First-principles data

HSE06@PBE predicts that InGaSTe (Pmn21) (remark: doubtful: the k-points may have missed a band edge, or a crossing of bands) has a theoretical band gap of 1.15 eV. WC gives the (0001) facet of Cu3AuO2 (R-3m) (11.6 Å film) (remark: doubtful: the gap is so narrow that the bands may be crossed or inverted) a theoretical band gap of 0.09 eV.